Relaxed structures from a DFT study of O on N's site at the perfect basal screw dislocation in GaN (P63mc)

They can include metastable forms and reference structures, such as a clean host or a free molecule. Learned potentials proposed many of the starting structures, and made any amorphous part.

The defect in the perfect supercell (Ga288N287O, charge -1), relaxed in r2SCAN:
576
Lattice="16.5425 -15.5511 0 16.5425 15.5511 0 0 0 12.7345" pbc="T T T"
N 18.377 -13.609 0.006
N 14.706 -11.009 0.001
N 20.217 -11.009 0.001
Ga 12.865 -10.368 0
Ga 18.381 -10.364 -0.001
N 12.868 -8.417 0
N 18.38 -8.416 0
N 23.893 -8.418 0
Ga 9.192 -7.78 0
Ga 14.705 -7.776 0
Ga 20.219 -7.776 0
N 9.192 -5.827 0
N 14.705 -5.824 0
N 20.218 -5.824 0
N 25.731 -5.826 0
Ga 7.356 -5.19 0
Ga 12.867 -5.186 0
Ga 18.381 -5.184 0
Ga 23.893 -5.187 0
N 7.354 -3.235 0
N 12.867 -3.233 0
N 18.38 -3.232 0
N 23.894 -3.234 0
N 29.408 -3.235 0
Ga 3.687 -2.604 0
Ga 9.194 -2.596 0
Ga 14.705 -2.594 0
Ga 20.218 -2.594 0
Ga 25.731 -2.596 0
N 3.671 -0.647 0.009
N 9.191 -0.643 0
N 14.705 -0.641 0
N 20.219 -0.641 0
N 25.734 -0.643 0
N 31.257 -0.647 0
Ga 7.356 -0.003 0
Ga 12.867 -0.003 0
Ga 18.381 -0.002 0
Ga 23.894 -0.004 0
N 7.352 1.949 0
N 23.896 1.949 0
N 29.412 1.948 0.001
N 12.866 1.95 0
N 18.381 1.951 0
Ga 3.684 2.596 0.001
Ga 9.192 2.589 0
Ga 14.704 2.588 0
Ga 20.219 2.589 0
Ga 25.732 2.588 0
N 9.189 4.541 0
N 14.704 4.543 0
N 20.219 4.543 0
N 25.734 4.541 0
Ga 7.352 5.181 0
Ga 12.865 5.179 0
Ga 18.381 5.18 0
Ga 23.896 5.179 0
N 12.865 7.133 0
N 18.381 7.136 0
N 23.897 7.133 0
Ga 9.189 7.771 0
Ga 14.702 7.769 -0.001
Ga 20.221 7.769 0
N 14.703 9.726 0
N 20.22 9.727 0
Ga 12.861 10.36 -0.001
N 18.381 12.328 -0.001
N 15.631 -13.609 1.592
Ga 17.461 -12.953 1.592
N 11.949 -11.01 1.592
N 17.462 -11.011 1.592
Ga 15.623 -10.364 1.592
Ga 21.139 -10.367 1.592
N 10.111 -8.418 1.592
N 15.624 -8.416 1.592
N 21.136 -8.417 1.592
Ga 11.948 -7.778 1.592
Ga 17.462 -7.774 1.592
Ga 22.975 -7.778 1.592
N 6.436 -5.827 1.592
N 11.949 -5.825 1.592
N 17.462 -5.823 1.592
N 22.975 -5.825 1.592
Ga 10.111 -5.188 1.592
Ga 15.624 -5.184 1.592
Ga 21.137 -5.185 1.592
Ga 26.648 -5.189 1.592
N 4.598 -3.236 1.592
N 10.111 -3.234 1.592
N 15.624 -3.232 1.592
N 21.137 -3.233 1.592
N 26.651 -3.235 1.592
Ga 6.44 -2.598 1.592
Ga 11.949 -2.595 1.592
Ga 17.462 -2.593 1.592
Ga 22.975 -2.595 1.592
Ga 28.486 -2.598 1.592
O 0.919 -0.647 1.592
N 6.433 -0.644 1.592
N 11.948 -0.642 1.592
N 17.462 -0.64 1.592
N 22.976 -0.642 1.592
N 28.493 -0.643 1.592
Ga 4.606 0.003 1.592
Ga 10.111 -0.004 1.592
Ga 15.624 -0.002 1.592
Ga 21.137 -0.003 1.592
Ga 26.649 -0.004 1.592
Ga 32.09 0.019 1.592
N 10.109 1.949 1.592
N 26.654 1.949 1.592
N 4.595 1.95 1.592
N 15.623 1.951 1.592
N 21.138 1.951 1.592
Ga 6.439 2.591 1.592
Ga 11.948 2.588 1.592
Ga 17.462 2.589 1.592
Ga 22.976 2.588 1.592
Ga 28.488 2.59 1.592
N 6.432 4.542 1.592
N 11.946 4.542 1.592
N 17.462 4.543 1.592
N 22.977 4.542 1.592
Ga 10.108 5.18 1.592
Ga 15.623 5.18 1.592
Ga 21.139 5.179 1.592
Ga 26.652 5.18 1.592
N 10.108 7.133 1.592
N 15.623 7.136 1.592
N 21.139 7.134 1.592
Ga 11.945 7.77 1.592
Ga 17.462 7.77 1.592
Ga 22.979 7.769 1.592
N 11.945 9.725 1.592
N 17.461 9.734 1.592
Ga 15.616 10.352 1.592
Ga 21.143 10.358 1.592
N 15.622 12.328 1.592
Ga 17.461 12.864 1.592
N 18.377 -13.609 3.178
Ga 14.701 -12.955 3.19
N 14.706 -11.009 3.183
N 20.217 -11.009 3.184
Ga 12.865 -10.368 3.184
Ga 18.381 -10.364 3.185
N 12.868 -8.417 3.183
N 18.38 -8.416 3.183
N 23.893 -8.418 3.184
Ga 9.192 -7.78 3.184
Ga 14.705 -7.776 3.184
Ga 20.219 -7.776 3.184
N 9.192 -5.827 3.184
N 14.705 -5.824 3.184
N 20.218 -5.824 3.184
N 25.731 -5.826 3.184
Ga 7.356 -5.19 3.184
Ga 12.867 -5.186 3.184
Ga 18.381 -5.184 3.184
Ga 23.893 -5.187 3.184
N 7.354 -3.235 3.184
N 12.867 -3.233 3.184
N 18.38 -3.232 3.184
N 23.894 -3.234 3.184
N 29.408 -3.235 3.183
Ga 3.687 -2.604 3.184
Ga 9.194 -2.596 3.184
Ga 14.705 -2.594 3.184
Ga 20.218 -2.594 3.184
Ga 25.731 -2.596 3.184
N 3.671 -0.647 3.175
N 9.191 -0.643 3.184
N 14.705 -0.641 3.184
N 20.219 -0.641 3.184
N 25.734 -0.643 3.184
N 31.257 -0.647 3.184
Ga 1.876 0.019 3.249
Ga 7.356 -0.003 3.184
Ga 12.867 -0.003 3.184
Ga 18.381 -0.002 3.184
Ga 23.894 -0.004 3.184
Ga 29.399 -0.003 3.187
N 7.352 1.949 3.184
N 23.896 1.949 3.183
N 29.412 1.948 3.183
N 12.866 1.95 3.184
N 18.381 1.951 3.183
Ga 3.684 2.596 3.183
Ga 9.192 2.589 3.184
Ga 14.704 2.588 3.184
Ga 20.219 2.589 3.184
Ga 25.732 2.588 3.184
N 9.189 4.541 3.184
N 14.704 4.543 3.184
N 20.219 4.543 3.184
N 25.734 4.541 3.184
Ga 7.352 5.181 3.184
Ga 12.865 5.179 3.184
Ga 18.381 5.18 3.184
Ga 23.896 5.179 3.184
N 12.865 7.133 3.184
N 18.381 7.136 3.183
N 23.897 7.133 3.184
Ga 9.189 7.771 3.184
Ga 14.702 7.769 3.185
Ga 20.221 7.769 3.184
N 14.703 9.726 3.184
N 20.22 9.727 3.184
Ga 12.861 10.36 3.185
Ga 18.384 10.352 3.189
N 18.381 12.328 3.184
Ga 14.698 12.947 3.192
N 15.623 -13.6 4.776
Ga 17.457 -12.955 4.781
N 11.949 -11.01 4.775
N 17.462 -11.009 4.774
Ga 15.623 -10.366 4.777
Ga 21.138 -10.368 4.777
N 10.111 -8.418 4.775
N 15.624 -8.416 4.775
N 21.136 -8.417 4.775
Ga 11.948 -7.778 4.776
Ga 17.462 -7.775 4.776
Ga 22.975 -7.778 4.776
N 6.435 -5.827 4.776
N 11.949 -5.825 4.776
N 17.462 -5.824 4.776
N 22.975 -5.826 4.776
Ga 10.111 -5.188 4.776
Ga 15.624 -5.185 4.776
Ga 21.137 -5.186 4.776
Ga 26.649 -5.189 4.776
N 4.596 -3.235 4.775
N 10.11 -3.234 4.776
N 15.624 -3.232 4.775
N 21.137 -3.233 4.775
N 26.65 -3.235 4.775
Ga 6.438 -2.599 4.776
Ga 11.949 -2.595 4.776
Ga 17.462 -2.593 4.776
Ga 22.975 -2.595 4.776
Ga 28.486 -2.599 4.777
N 0.913 -0.647 4.768
N 6.433 -0.645 4.774
N 11.948 -0.642 4.776
N 17.462 -0.641 4.776
N 22.976 -0.642 4.776
N 28.492 -0.645 4.776
Ga 4.604 -0.003 4.782
Ga 10.111 -0.004 4.776
Ga 15.624 -0.003 4.776
Ga 21.137 -0.003 4.776
Ga 26.649 -0.004 4.776
Ga 32.16 0.003 4.784
N 4.593 1.947 4.773
N 10.109 1.949 4.776
N 26.653 1.949 4.775
N 15.623 1.951 4.775
N 21.138 1.95 4.775
Ga 6.435 2.589 4.776
Ga 11.947 2.588 4.776
Ga 17.462 2.589 4.775
Ga 22.976 2.588 4.775
Ga 28.488 2.59 4.777
N 6.431 4.541 4.775
N 11.946 4.541 4.776
N 17.462 4.543 4.775
N 22.977 4.541 4.776
Ga 10.108 5.179 4.776
Ga 15.623 5.179 4.776
Ga 21.139 5.179 4.776
Ga 26.652 5.18 4.776
N 10.108 7.133 4.775
N 15.623 7.134 4.776
N 21.139 7.133 4.775
Ga 11.945 7.77 4.776
Ga 17.461 7.768 4.777
Ga 22.978 7.77 4.776
N 11.945 9.724 4.776
N 17.461 9.726 4.776
Ga 15.621 10.358 4.778
Ga 21.142 10.36 4.778
N 15.622 12.315 4.777
Ga 17.456 12.947 4.784
N 18.379 -13.604 6.365
Ga 14.701 -12.959 6.37
N 14.705 -11.008 6.367
N 20.218 -11.01 6.367
Ga 12.866 -10.369 6.368
Ga 18.381 -10.367 6.368
N 12.867 -8.417 6.367
N 18.38 -8.417 6.367
N 23.893 -8.418 6.367
Ga 9.192 -7.78 6.367
Ga 14.705 -7.776 6.367
Ga 20.218 -7.777 6.367
N 9.192 -5.827 6.367
N 14.705 -5.824 6.367
N 20.218 -5.825 6.367
N 25.731 -5.827 6.368
Ga 7.355 -5.189 6.368
Ga 12.867 -5.186 6.367
Ga 18.381 -5.185 6.367
Ga 23.893 -5.187 6.367
N 7.353 -3.235 6.367
N 12.867 -3.233 6.367
N 18.38 -3.232 6.367
N 23.894 -3.234 6.367
N 29.407 -3.236 6.367
Ga 3.678 -2.599 6.369
Ga 9.193 -2.596 6.367
Ga 14.705 -2.594 6.367
Ga 20.218 -2.594 6.367
Ga 25.73 -2.597 6.367
N 3.674 -0.644 6.365
N 9.19 -0.643 6.367
N 14.705 -0.641 6.367
N 20.219 -0.641 6.367
N 25.733 -0.643 6.367
N 31.247 -0.644 6.367
Ga 1.839 -0.003 6.376
Ga 7.354 -0.004 6.368
Ga 12.867 -0.003 6.367
Ga 18.381 -0.003 6.367
Ga 23.894 -0.004 6.367
Ga 29.406 -0.003 6.369
N 7.351 1.948 6.367
N 12.866 1.95 6.367
N 23.895 1.949 6.367
N 29.409 1.949 6.367
N 18.381 1.951 6.367
Ga 3.677 2.591 6.368
Ga 9.19 2.588 6.367
Ga 14.704 2.588 6.367
Ga 20.219 2.588 6.367
Ga 25.732 2.588 6.367
N 9.189 4.541 6.367
N 14.704 4.542 6.367
N 20.219 4.542 6.367
N 25.734 4.541 6.367
Ga 7.352 5.181 6.368
Ga 12.865 5.178 6.367
Ga 18.381 5.178 6.367
Ga 23.896 5.179 6.367
N 12.865 7.132 6.367
N 18.381 7.133 6.367
N 23.896 7.133 6.367
Ga 9.189 7.771 6.367
Ga 14.703 7.768 6.368
Ga 20.22 7.769 6.368
N 14.703 9.723 6.368
N 20.22 9.724 6.368
Ga 12.863 10.36 6.368
Ga 18.382 10.359 6.37
N 18.381 12.316 6.367
Ga 14.7 12.952 6.37
N 15.623 -13.602 7.959
Ga 17.46 -12.96 7.959
N 11.949 -11.01 7.959
N 17.462 -11.01 7.959
Ga 15.623 -10.367 7.959
Ga 21.138 -10.369 7.959
N 10.111 -8.418 7.959
N 15.624 -8.416 7.959
N 21.136 -8.418 7.959
Ga 11.948 -7.778 7.959
Ga 17.461 -7.776 7.959
Ga 22.975 -7.778 7.959
N 6.435 -5.827 7.959
N 11.949 -5.825 7.959
N 17.462 -5.824 7.959
N 22.975 -5.826 7.959
Ga 10.111 -5.188 7.959
Ga 15.624 -5.185 7.959
Ga 21.137 -5.186 7.959
Ga 26.649 -5.189 7.959
N 4.596 -3.235 7.959
N 10.11 -3.234 7.959
N 15.624 -3.233 7.959
N 21.137 -3.233 7.959
N 26.65 -3.235 7.959
Ga 6.436 -2.598 7.959
Ga 11.949 -2.595 7.959
Ga 17.462 -2.594 7.959
Ga 22.975 -2.595 7.959
Ga 28.486 -2.598 7.959
N 0.915 -0.646 7.959
N 6.432 -0.644 7.959
N 11.947 -0.642 7.959
N 17.462 -0.641 7.959
N 22.976 -0.642 7.959
N 28.49 -0.644 7.959
Ga 4.597 -0.004 7.959
Ga 10.11 -0.004 7.959
Ga 15.624 -0.003 7.959
Ga 21.137 -0.003 7.959
Ga 26.65 -0.004 7.959
Ga 32.162 -0.003 7.959
N 4.593 1.948 7.959
N 10.108 1.949 7.959
N 21.138 1.95 7.959
N 26.652 1.949 7.959
N 15.623 1.95 7.959
Ga 6.434 2.589 7.959
Ga 11.947 2.588 7.959
Ga 17.462 2.588 7.959
Ga 22.976 2.588 7.959
Ga 28.488 2.589 7.959
N 6.432 4.541 7.959
N 11.946 4.541 7.959
N 17.462 4.542 7.959
N 22.977 4.541 7.959
Ga 10.108 5.179 7.959
Ga 15.623 5.178 7.959
Ga 21.139 5.178 7.959
Ga 26.652 5.18 7.959
N 10.107 7.132 7.959
N 15.623 7.132 7.959
N 21.139 7.132 7.959
Ga 11.945 7.769 7.959
Ga 17.461 7.768 7.959
Ga 22.978 7.77 7.959
N 11.945 9.723 7.959
N 17.461 9.724 7.959
Ga 15.622 10.359 7.959
Ga 21.141 10.36 7.959
N 15.623 12.314 7.959
Ga 17.459 12.95 7.959
Ga 14.701 -12.959 9.548
Ga 3.678 -2.599 9.549
Ga 1.839 -0.003 9.543
Ga 29.406 -0.003 9.549
Ga 18.382 10.359 9.549
Ga 14.7 12.952 9.548
N 18.379 -13.604 9.553
N 14.705 -11.008 9.551
N 20.218 -11.01 9.551
Ga 12.866 -10.369 9.551
Ga 18.381 -10.367 9.55
N 12.867 -8.417 9.551
N 18.38 -8.417 9.551
N 23.893 -8.418 9.551
Ga 9.192 -7.78 9.551
Ga 14.704 -7.776 9.551
Ga 20.218 -7.777 9.551
N 9.192 -5.827 9.551
N 14.705 -5.824 9.551
N 20.218 -5.825 9.551
N 25.731 -5.827 9.551
Ga 7.355 -5.189 9.55
Ga 12.867 -5.186 9.551
Ga 18.381 -5.185 9.551
Ga 23.893 -5.187 9.551
N 7.353 -3.235 9.55
N 12.867 -3.233 9.551
N 18.38 -3.232 9.551
N 23.894 -3.234 9.551
N 29.407 -3.236 9.55
Ga 9.193 -2.596 9.551
Ga 14.705 -2.594 9.551
Ga 20.218 -2.594 9.551
Ga 25.73 -2.597 9.551
N 3.674 -0.644 9.553
N 9.19 -0.643 9.551
N 14.705 -0.641 9.551
N 20.219 -0.641 9.551
N 25.733 -0.643 9.551
N 31.247 -0.644 9.552
Ga 7.354 -0.004 9.55
Ga 12.867 -0.003 9.551
Ga 18.381 -0.003 9.551
Ga 23.894 -0.004 9.551
N 7.35 1.948 9.551
N 12.866 1.95 9.551
N 23.895 1.949 9.551
N 29.409 1.949 9.551
N 18.381 1.951 9.551
Ga 3.677 2.591 9.55
Ga 9.19 2.588 9.551
Ga 14.704 2.588 9.551
Ga 20.219 2.588 9.551
Ga 25.732 2.588 9.551
N 9.189 4.541 9.551
N 14.704 4.542 9.551
N 20.219 4.542 9.551
N 25.734 4.541 9.551
Ga 7.352 5.181 9.551
Ga 12.865 5.178 9.551
Ga 18.381 5.178 9.551
Ga 23.896 5.179 9.551
N 12.865 7.132 9.551
N 18.381 7.133 9.551
N 23.896 7.133 9.551
Ga 9.189 7.771 9.551
Ga 14.703 7.768 9.55
Ga 20.22 7.769 9.55
N 14.703 9.723 9.551
N 20.22 9.724 9.551
Ga 12.863 10.36 9.55
N 18.381 12.316 9.551
N 15.623 -13.601 11.142
Ga 17.457 -12.955 11.137
N 11.949 -11.01 11.143
N 17.462 -11.009 11.144
Ga 15.623 -10.366 11.142
Ga 21.138 -10.368 11.142
N 10.111 -8.418 11.143
N 15.624 -8.416 11.143
N 21.136 -8.417 11.143
Ga 11.948 -7.778 11.143
Ga 17.462 -7.775 11.142
Ga 22.975 -7.778 11.143
N 6.435 -5.827 11.143
N 11.949 -5.825 11.143
N 17.462 -5.824 11.143
N 22.975 -5.826 11.143
Ga 10.111 -5.188 11.143
Ga 15.624 -5.185 11.143
Ga 21.137 -5.186 11.143
Ga 26.649 -5.189 11.143
N 4.596 -3.235 11.142
N 10.11 -3.234 11.142
N 15.624 -3.232 11.143
N 21.137 -3.233 11.143
N 26.65 -3.235 11.143
Ga 6.438 -2.599 11.142
Ga 11.949 -2.595 11.143
Ga 17.462 -2.593 11.143
Ga 22.975 -2.595 11.143
Ga 28.486 -2.599 11.141
N 6.433 -0.645 11.145
N 11.948 -0.642 11.143
N 17.462 -0.641 11.143
N 22.976 -0.642 11.143
N 28.491 -0.645 11.142
Ga 4.604 -0.003 11.137
Ga 10.111 -0.004 11.143
Ga 15.624 -0.003 11.143
Ga 21.137 -0.003 11.143
Ga 26.649 -0.004 11.142
Ga 32.16 0.003 11.135
N 4.593 1.947 11.144
N 10.109 1.949 11.142
N 26.653 1.949 11.143
N 15.623 1.951 11.143
N 21.138 1.95 11.143
Ga 6.435 2.589 11.142
Ga 11.947 2.588 11.143
Ga 17.462 2.589 11.143
Ga 22.976 2.588 11.143
Ga 28.488 2.59 11.141
N 6.431 4.541 11.143
N 11.946 4.541 11.143
N 17.462 4.543 11.143
N 22.977 4.541 11.143
Ga 10.108 5.179 11.143
Ga 15.623 5.179 11.143
Ga 21.139 5.179 11.143
Ga 26.652 5.18 11.143
N 10.108 7.133 11.143
N 15.623 7.134 11.143
N 21.139 7.133 11.143
Ga 11.945 7.77 11.142
Ga 17.461 7.768 11.141
Ga 22.978 7.77 11.142
N 11.945 9.724 11.143
N 17.461 9.726 11.142
Ga 15.621 10.358 11.14
Ga 21.142 10.36 11.14
N 15.622 12.315 11.141
Ga 17.456 12.947 11.134
N 0.913 -0.647 11.151
Ga 14.701 -12.955 12.728
Ga 1.876 0.019 12.67
Ga 29.399 -0.003 12.731
Ga 18.384 10.352 12.729
Ga 14.698 12.947 12.726
